Simulation summary

According to r2SCAN ΔSCF, a Ga atom (with a share of the trapped electrons; neighbours O at 1.89, 1.89 and 1.95 Å; nearest metal Zn at 2.53 Å; 1.45 Å from the defect) at an O vacancy (charge 0; the missing O was bonded to 1 In, 1 Ga and 2 Zn; nearest metals Ga at 1.5 Å, Zn at 1.8 Å, In at 2.3 Å, Zn at 2.6 Å and Ga at 3.4 Å) in melt-quenched amorphous InGaZnO4 (quench rate 270 K/ps) (remark: not checked against measurements; a learned potential made the glass; the structure isn't a minimum in HSE06; includes a lasting rearrangement of the glass) has a Ga 2p XPS binding energy shift vs. the mean over Ga atoms in the defect-free film of -0.90 eV. At the r2SCAN on PBEsol geometries level, randomly located aluminum vacancy defects (V_Al) in ReAl6 (Cmcm) (7% of Al sites, equivalent to 6.1 per 100 total lattice sites) (remark: the perfect host distorts too; many defects may have changed form on relaxing; not fully relaxed) shows a density of states at the Fermi level of 0.33 states/(eV atom). According to LAK ΔSCF on r2SCAN geometries, an O atom (neighbours Zn at 1.96 Å (which has 4 O), Zn at 2.03 Å (4 O), In at 2.22 Å (4 O), In at 2.23 Å (5 O); 2.38 Å from the defect) at interstitial H (charge -1; as H on metal; nearest metals In at 1.9 Å, In at 2.0 Å, In at 2.7 Å, Zn at 2.9 Å and In at 3.2 Å) in amorphous In-Ga-Zn oxide (In:Ga:Zn = 3:1:1) (remark: not checked against measurements; a learned potential made the glass; usually not the lowest form at this charge; includes a lasting rearrangement of the glass; without the cell's charged background, about 0.2 eV higher per unit of positive charge) has an O 1s XPS binding energy shift vs. the mean over O atoms in the defect-free film of -0.31 eV. According to B2GP-PLYP-D3(BJ)//ωB97X-D3(BJ), the gas-phase electron–SeH(CF3) collision process yielding the Se(CF3)⁺ fragment ion, a neutral H atom and 2 free electrons (remark: not checked against measurements) has a 0 K thermochemical threshold energy of 13.13 eV.